Computed values

We ran ωB97X-D3(BJ) on gaseous InCl2(NMe3)⁻ (singlet, anion of: dichloro(trimethylamine)indium) and found that its zero-point energy correction is 3.377 eV.
We ran B3LYP-D4/C-PCM on aqueous Ge-H scission on germanium (GeH(GeH$_3$)(OH)-H cluster) with F⁻ as the etching species (with 3 extra explicit water molecules and 1 M etchant, via an associative route) (remark: this method missed its lab check; rough, as its top isn't a saddle; ωB97M-V's barriers for Ge and SiGe are far above those from measured etch rates) and found that its increase in Gibbs energy at 25 °C across the pair of points setting the barrier in ωB97M-V is 159.8 kJ/mol.